Gd5IrTe4 (I4/m) / r2SCAN+rVV10 / volumetric mass density 8.40 g/cc / decomposition energy (negative if stable) 19 meV atom⁻¹ / E_coh per atom 5.37 eV atom⁻¹ / electronic DOS g(E_F) 0.35 per eV per atom
Zr3In2N2 (R-3m) / r2SCAN / volumetric mass density 7.45 g/cc / E_coh per atom 5.68 eV atom⁻¹ / electronic DOS g(E_F) 0.63 per eV per atom
Pd6Zn2B (Fm-3m) / r2SCAN / volumetric mass density 10.25 g/cc / decomposition energy (negative if stable) 2 meV atom⁻¹ / E_coh per atom 4.16 eV atom⁻¹ / electronic DOS g(E_F) 0.26 per eV per atom
AgMnF6 (P-1) / r2SCAN+U / volumetric mass density 4.53 g/cc / decomposition energy (negative if stable) -54 meV atom⁻¹
Pb3TaF11 (Fmmm) / r2SCAN+rVV10 / volumetric mass density 7.79 g/cc / decomposition energy (negative if stable) 19 meV atom⁻¹ / E_coh per atom 4.78 eV atom⁻¹
Hf3TiGe7TcF32 (Cm) / r2SCAN+rVV10 / volumetric mass density 4.54 g/cc / decomposition energy (negative if stable) 113 meV atom⁻¹ / E_coh per atom 4.94 eV atom⁻¹
FeCo4Al3 (Im-3m) / r2SCAN / volumetric mass density 6.85 g/cc / E_coh per atom 4.72 eV atom⁻¹ / electronic DOS g(E_F) 0.368 per eV per atom
Pb3Ti4O12 (R-3) / PBEsol / volumetric mass density 6.47 g/cc / decomposition energy (negative if stable) 29 meV atom⁻¹
Au2SiO3 (C2/c) / r2SCAN / volumetric mass density 8.19 g/cc / decomposition energy (negative if stable) 141 meV atom⁻¹ / E_coh per atom 4.71 eV atom⁻¹
beta-FeB / r2SCAN / volumetric mass density 6.81 g/cc / decomposition energy (negative if stable) 20 meV atom⁻¹ / electronic DOS g(E_F) 0.42 per eV per atom; vs observed: density = 6.75 g/cm³
VNi5Zn2 (I4/mmm) / r2SCAN / volumetric mass density 8.80 g/cc / decomposition energy (negative if stable) 4 meV atom⁻¹ / E_coh per atom 4.07 eV atom⁻¹ / electronic DOS g(E_F) 0.50 per eV per atom
CsLiO (Cmce) / r2SCAN+rVV10 / volumetric mass density 4.46 g/cc / decomposition energy (negative if stable) 25 meV atom⁻¹ / E_coh per atom 3.32 eV atom⁻¹